Calculated properties

La2NiCu (Amm2, orthorhombic)
functional: DFT-r2SCAN
mean Bader effective charge QB of La: 1.14 e
mean Bader effective charge QB of Ni: -1.20 e
mean Bader effective charge QB of Cu: -1.07 e

Ni5CuZn6 (Cmmm, orthorhombic)
functional: DFT-r2SCAN
mean Bader effective charge QB of Ni: -0.25 e
mean Bader effective charge QB of Cu: -0.10 e
mean Bader effective charge QB of Zn: 0.22 e

PdAu2Bi4 (C2/m, monoclinic)
functional: r2SCAN+rVV10
mean Bader effective charge QB of Pd: -0.41 e
mean Bader effective charge QB of Au: -0.63 e
mean Bader effective charge QB of Bi: 0.42 e

LaGaOS2 (Pbcm)
functional: DFT-r2SCAN
mean Bader effective charge QB of La: 2.03 e
mean Bader effective charge QB of Ga: 1.60 e
mean Bader effective charge QB of O: -1.34 e
mean Bader effective charge QB of S: -1.14 e

Ag3FeBr2F6 (C2)
functional: r2SCAN+U
mean Bader effective charge QB of Ag: 0.90 e
mean Bader effective charge QB of Fe: 2.14 e
mean Bader effective charge QB of Br: -0.25 e
mean Bader effective charge QB of F: -0.72 e

RbTl2RhBr6 (P2_1/c, monoclinic)
functional: r2SCAN+rVV10
mean Bader effective charge QB of Rb: 0.84 e
mean Bader effective charge QB of Tl: 0.68 e
mean Bader effective charge QB of Rh: 0.75 e
mean Bader effective charge QB of Br: -0.49 e

Na2SnF4 (C2/c, monoclinic)
functional: DFT-r2SCAN
mean Bader effective charge QB of Na: 0.90 e
mean Bader effective charge QB of Sn: 1.55 e
mean Bader effective charge QB of F: -0.84 e

Y2ZrNi9 (R-3m)
functional: DFT-r2SCAN
mean Bader effective charge QB of Y: 1.51 e
mean Bader effective charge QB of Zr: 1.66 e
mean Bader effective charge QB of Ni: -0.52 e